DFT results

PBEsol+DMFT run on Ba2TiTaO6 [Fm-3m], W substituting for Ta, 1 in 4 finished: highest long-lived on-site d-electron moment in the paramagnetic (PM) phase = 0.551 Bohr magnetons, largest unscreened (instantaneous) d-shell local moment = 1.366 Bohr magnetons
PBEsol+DMFT run on cesium thallium vanadium selenide Cs2TlVSe4 [I-42m], Pb substituting for Tl (Pb_Tl), 1 in every 4 substituted finished: highest long-lived on-site d-electron moment in the paramagnetic (PM) phase = 0.805 Bohr magnetons, largest unscreened (instantaneous) d-shell local moment = 1.834 Bohr magnetons
PBEsol+DMFT run on Fe2Ir3 intermetallic [R-3m], (10-11) slab, film 6.9 angstroms in thickness finished: highest long-lived on-site d-electron moment in the paramagnetic (PM) phase = 2.684 Bohr magnetons, largest unscreened (instantaneous) d-shell local moment = 2.882 Bohr magnetons
PBEsol+DMFT run on Mn3Sn [P63/mmc] finished: highest long-lived on-site d-electron moment in the paramagnetic (PM) phase = 2.019 Bohr magnetons, largest unscreened (instantaneous) d-shell local moment = 2.688 Bohr magnetons
PBEsol+DMFT run on WTi3O8 [P2/m], neutral Ti vacancy (site 2 of 2), 24-atom cell finished: highest long-lived on-site d-electron moment in the paramagnetic (PM) phase = 0.013 Bohr magnetons, largest unscreened (instantaneous) d-shell local moment = 1.188 Bohr magnetons
PBEsol+DMFT run on Co2Pt intermetallic, (001) film, with a thickness of about 11 Å finished: highest long-lived on-site d-electron moment in the paramagnetic (PM) phase = 1.583 Bohr magnetons, largest unscreened (instantaneous) d-shell local moment = 1.891 Bohr magnetons, quasiparticle mass enhancement factor m*/m_b = 3.400
PBEsol+DMFT run on CrCoP [Pnma], (010) surface, 7.0 Å film finished: highest long-lived on-site d-electron moment in the paramagnetic (PM) phase = 3.549 Bohr magnetons, largest unscreened (instantaneous) d-shell local moment = 3.774 Bohr magnetons
PBEsol+DMFT run on PdCo2AuIn6 intermetallic [Pm] finished: highest long-lived on-site d-electron moment in the paramagnetic (PM) phase = 0.314 Bohr magnetons, largest unscreened (instantaneous) d-shell local moment = 1.439 Bohr magnetons, quasiparticle mass enhancement factor m*/m_b = 1.446
PBEsol+DMFT run on magnesium zinc oxide MgZn7O8 [R3m], Ni substituting for Zn (Ni_Zn) (site 4 of 7), 1 in every 21 substituted finished: highest long-lived on-site d-electron moment in the paramagnetic (PM) phase = 1.911 Bohr magnetons, largest unscreened (instantaneous) d-shell local moment = 1.936 Bohr magnetons
PBEsol+DMFT run on tantalum niobium carbide Ta4Nb2C5 [C2/m], Cl substituting for C (Cl_C) (site 3 of 3), doped with 20% chlorine finished: highest long-lived on-site d-electron moment in the paramagnetic (PM) phase = 0.104 Bohr magnetons, largest unscreened (instantaneous) d-shell local moment = 1.685 Bohr magnetons
PBEsol+DMFT run on YCo3Ga2 intermetallic [P6/mmm], Zr substituting for Y (Zr_Y) (6-fold site), 1 in every 6 substituted finished: highest long-lived on-site d-electron moment in the paramagnetic (PM) phase = 0.791 Bohr magnetons, largest unscreened (instantaneous) d-shell local moment = 1.589 Bohr magnetons
PBEsol+DMFT run on stannite Cu2CdSnSe4, Cr substituting for Cu (Cr_Cu), 1 in every 10 substituted finished: highest long-lived on-site d-electron moment in the paramagnetic (PM) phase = 4.714 Bohr magnetons, largest unscreened (instantaneous) d-shell local moment = 4.745 Bohr magnetons
PBEsol+DMFT run on RuFeRhGa intermetallic [F-43m], Ag substituting for Ru (Ag_Ru), 1 in every 8 substituted finished: highest long-lived on-site d-electron moment in the paramagnetic (PM) phase = 2.829 Bohr magnetons, largest unscreened (instantaneous) d-shell local moment = 2.997 Bohr magnetons
PBEsol+DMFT run on zirconium vanadium selenide Zr2VSe6 [R-3], sheet, 2L finished: highest long-lived on-site d-electron moment in the paramagnetic (PM) phase = 1.281 Bohr magnetons, largest unscreened (instantaneous) d-shell local moment = 2.045 Bohr magnetons, quasiparticle mass enhancement factor m*/m_b = 2.103
PBEsol+DMFT run on Cr3CN [Cmcm] finished: highest long-lived on-site d-electron moment in the paramagnetic (PM) phase = 0.363 Bohr magnetons, largest unscreened (instantaneous) d-shell local moment = 1.979 Bohr magnetons
PBEsol+DMFT run on TaPd [P4/mmm] finished: highest long-lived on-site d-electron moment in the paramagnetic (PM) phase = 0.026 Bohr magnetons, largest unscreened (instantaneous) d-shell local moment = 0.821 Bohr magnetons, quasiparticle mass enhancement factor m*/m_b = 1.011